Q: What does r2SCAN meta-GGA give for CaMgP₂S₆ [R3, rhombohedral]?
A: The magnetic moment is 0.00 μ_B/atom.